keatite (SiO2), substitutional Yb on the Si site (site 1 of 2), site fraction 1/12 by HSE → calculated HOMO-LUMO gap 0.000 eV, net spin magnetisation per cell 2 μ_B, largest local spin magnetic moment μ_spin 0.999 μ_B
BiInO2, slab cut parallel to the (10-10) plane, about 9 Å thick, orientation given in the ordered crystal's axes, with gold in place of the outermost bismuth by HSE → calculated Eg 0.00 eV